First-principles data

According to a search for hops corrected in HSE06 (with a learned potential, which alone relaxed some or all structures), ScV3O9 [#15] has a HSE06 hydrogen interstitial migration energy for three-dimensional diffusion of 0.625 eV.
According to a search for hops corrected in HSE06 (with a learned potential, which alone relaxed some or all structures), calcite-type ferric borate has a HSE06 hydrogen interstitial migration energy for three-dimensional diffusion of 0.946 eV.
According to a search for hops corrected in HSE06 (with a learned potential, which alone relaxed some or all structures), LuAP (lutetium orthoaluminate) has a HSE06 hydrogen interstitial migration energy for three-dimensional diffusion of 0.651 eV.
At the HSE06 (on a learned potential's structures, which DFT didn't relax again where its forces were small, with any size correction from that potential's own relaxations, and in HSE06's lattice) level, Ga-jadeite (NaGaSi2O6) shows a HSE06 hydrogen interstitial migration energy for three-dimensional diffusion of 1.111 eV.
At the HSE06 (on a learned potential's structures, which DFT didn't relax again where its forces were small, with any size correction from that potential's own relaxations, and in HSE06's lattice) level, Ruddlesden–Popper SrNd2Al2O7 shows a HSE06 hydrogen interstitial migration energy for three-dimensional diffusion of 1.055 eV.
According to a search for hops corrected in HSE06 (with a learned potential, which alone relaxed some or all structures), Sr2FeTaO6 [#14] (remark: here with no correction for the supercell's size) has a HSE06 hydrogen interstitial migration energy for three-dimensional diffusion of 0.359 eV.
At the HSE06 (on a learned potential's structures, which DFT didn't relax again where its forces were small, with any size correction from that potential's own relaxations, and in HSE06's lattice) level, GdVO4 (gadolinium orthovanadate) [#141] shows a HSE06 hydrogen interstitial migration energy for three-dimensional diffusion of 0.563 eV.
At the a search for hops corrected in HSE06 (with a learned potential, which alone relaxed some or all structures) level, Cr3VO6 [#146] (ion: H, by: interstitial, directions: 3) shows a HSE06 hydrogen interstitial migration energy for three-dimensional diffusion of 0.762 eV.